Q: What does PBEsol ΔSCF on r2SCAN geometries give for B on Al's site next to Sc on Al's site in wurtzite AlN [P63mc] (charge 0, atom: B with 4 N at 1.62 to 1.72 Å, part of the defect) (remark: such values missed their lab check, which had only other elements)?
A: The core-level B 1s binding-energy shift (relative to B on Al's site at charge 0) is -0.08 eV.